1. ZnO, Co_Zn defect, charge +1, spin 2, about Cs symmetry, nucleus: O with 1 Co at 1.86 Å and 3 Zn at 2.02 to 2.06 Å, 1.86 Å from the atom with the most spin: PBEsol on HSE06 geometries (remark: not a gapped ground state in this method) ¹⁷O isotropic hyperfine coupling constant -11.9 MHz, electron–nuclear dipolar coupling constant T for ¹⁷O (A∥ = A_iso + 2T) -3.11 MHz, ¹⁷O NQCC -0.76 MHz, spin-up minus spin-down electron count in the atom's Voronoi cell 0.225 electrons
2. extra Au atom on the S side of free-standing Janus monolayer MoSSe in the 2H phase: rev-vdW-DF2 (remark: such values missed their lab check) E(+1/0) - E_VBM 0.46 eV, E_CBM - E(+1/0) 1.16 eV, ε(+1/0) vs. vacuum -5.40 eV, E(0/-1) - E_VBM 1.60 eV, E_CBM - E(0/-1) 0.01 eV, ε(0/-1) vs. vacuum -4.26 eV
3. gas-phase reaction [Zn(NH2)2]2 → 2 Zn(NH2)2: ωB97M(2)//PBE0-D3(BJ) (remark: not checked against measurements) ΔH_diss at 298 K 141.3 kJ mol⁻¹
4. cubic Sc2O3, Cr_i defect: r2SCAN with HSE06 band edges (remark: a lower state may be missing; less sure for a partly filled d or f shell; a charge may not be stable; the host's gap may be too narrow) E(+2/+1) - E_VBM 3.41 eV, E_CBM - E(+2/+1) 2.28 eV